{"formula": "B3 BeTe", "xc": "TDDFT on the F centre (PBE0, in an embedded cluster)", "mean F-center absorption energy (TDDFT) [eV]": 2.00, "lowest F-center absorption energy (TDDFT) [eV]": 2.00, "F-center band splitting (TDDFT) [eV]": 0.00}